Calculated properties

Formula & Space group & Functional & Remark & Result \\
\hline
tetragonal BaCd2AgSi & No. 107 & r2SCAN & - & theoretical density 6.672 g/cm³; average nearest-neighbor distance 2.841 Å; lattice parameter a 4.588 Å; unit cell dimension c 11.78 Å; average distance from the Cd site to its 4 nearest neighbors 2.828 Å \\
cubic Pt7Ni & No. 225 & PBEsol & - & average volume per atom 14.6 Å³ per atom \\
hexagonal NaTaO2 & No. 194 & LDA & - & formation energy -2.60 eV/atom \\
Nb3Rh & Pm-3n & TPSS & doubtful: it includes the strain energy of another functional's geometry & formation energy -0.24 eV/atom \\